hafnia (HfO2) (space group Pca21), pair made of substitutional magnesium on the hafnium site and substitutional aluminum on the hafnium site / r²SCAN / association energy for (Al(Hf)–Mg(Hf)) (q = -3) from Al(Hf) (q = -1) + Mg(Hf) (q = -2) (isolated defects minus complex) -0.11 eV